PBE+U predicts that WVKO₆ (Ima2, No. 46) has a theoretical E_CBM − E_VBM over the mesh k-points only (may exceed the true Eg, taken as 0 if below 0.1 eV) of 2.15 eV. DFT-r2SCAN predicts that V₂CuSrF₁₁ (I4/m, No. 87) has a theoretical E_CBM − E_VBM over the mesh k-points only (may exceed the true Eg, taken as 0 if below 0.1 eV) of 0.00 eV. DFT-r2SCAN gives HfCrNaO₄ (Pmc2₁, No. 26) a theoretical E_CBM − E_VBM over the mesh k-points only (may exceed the true Eg, taken as 0 if below 0.1 eV) of 2.30 eV. PBE+U predicts that Al₃NiCaO₇ (Cmme, No. 67) has a theoretical E_CBM − E_VBM over the mesh k-points only (may exceed the true Eg, taken as 0 if below 0.1 eV) of 1.34 eV. PBE+U gives TaMnBa₂O₆ (I4/mmm, No. 139) a theoretical E_CBM − E_VBM over the mesh k-points only (may exceed the true Eg, taken as 0 if below 0.1 eV) of 0.31 eV. DFT-r2SCAN predicts that NbCrBi₃O₉ (P2₁, No. 4) has a theoretical E_CBM − E_VBM over the mesh k-points only (may exceed the true Eg, taken as 0 if below 0.1 eV) of 0.41 eV. DFT-r2SCAN gives CdV₄O₁₀ (C2/m, No. 12) a theoretical E_CBM − E_VBM over the mesh k-points only (may exceed the true Eg, taken as 0 if below 0.1 eV) of 0.26 eV. PBE+U gives V₅Sr₂Ba₃O₁₄ (P1, No. 1) a theoretical E_CBM − E_VBM over the mesh k-points only (may exceed the true Eg, taken as 0 if below 0.1 eV) of 0.88 eV.